* V$_{3}$CrRu$_{4}$ in Im$\bar{3}$m: GGA-PBEsol mass density 9.668 g/cm³, average nearest-neighbor distance ⟨d$_{NN}$⟩ 2.571 Å, length of lattice vector a 5.937 Å, average distance between V and its 8 nearest neighbours 2.571 Å, average distance between Cr and its 8 nearest neighbours 2.571 Å